Computed values

- GeS$_4$Si (I$\bar{4}$), -3% biaxial strain in the (100) plane, other dimensions held: DFT-PBEsol theoretical direct band gap 2.479 eV
- Al$_4$Co$_2$CuNi (Amm2): hybrid DFT (HSE06) theoretical VBM–CBM gap 0.00 eV
- Al$_5$CoTi$_2$ (P4/mmm): DFT-PBEsol formation energy -0.43 eV/atom
- Al$_3$Ni$_2$Rh (P3m1): AM05 density of states within about 0.2 eV of the Fermi energy 0.580 states/eV per atom
- As$_2$HfMn$_2$ (I4/mmm): SevenNet-0 (machine-learned potential) (remark: doubtful: it relaxed to a cell whose proportions differ from the given one's by over 8%; without LO-TO splitting) maximum zone-center phonon frequency (no LO-TO splitting) 326 1/cm
- TaP (tantalum phosphide) (I4$_1$md), -1.5% biaxial strain in the (100) plane: vdW-DF-cx mean atomic volume 15.4 Å^3/atom
- Ru5CuAl6 (Cmmm): DFT (r2SCAN) density ρ 7.663 g/cm^3, mean nearest-neighbor separation 2.549 Å, a-axis length 4.183 Å, b-axis lattice constant 12.56 Å, lattice constant c 6.030 Å, mean distance between the copper site and the 8 closest atoms 2.617 Å
- AuCl$_4$Cs$_5$ (C2/m): DFT (r2SCAN) (remark: doubtful) electron effective mass m* 1.44 m0